Computed values

- CrPd2Au6 (C2/m), (010) surface, 6.0 Å film: r²SCAN (remark: not the ground state; doubtful) spin polarization ratio near the Fermi energy 26.24 %